* diamond cubic Si in Fd-3m, Se on Si's site next to interstitial Ni, charge +1, spin 1/2, about Cs symmetry, nucleus: Si with 4 Si at 2.35 to 2.36 Å, 7.89 Å from the atom with the most spin, mean of 2 alike: DD-PBE0 on HSE06 geometries (remark: probably depends on the cell's size; the isotropic part lacks core polarization) isotropic ²⁹Si hyperfine coupling a -10.8 MHz, axial ²⁹Si hyperfine coupling b (A∥ = a + 2b) -0.87 MHz
* 4H-silicon carbide, complex formed by B at the C position and vanadium at the Si position, 4H polytype, charge -1, spin 1/2, on the quasi-cubic site of C and the quasi-cubic site of Si, about Cs symmetry, nucleus: Si with 4 C at 1.86 to 1.90 Å, 3.0 Å from the atom with the most spin, mean of 2 alike: DD-PBE0 on HSE06 geometries (remark: a mean over unlike nuclei or directions; sensitive to the k-mesh; the isotropic part lacks core polarization) isotropic ²⁹Si hyperfine coupling a -30.3 MHz, axial ²⁹Si hyperfine coupling b (A∥ = a + 2b) -1.14 MHz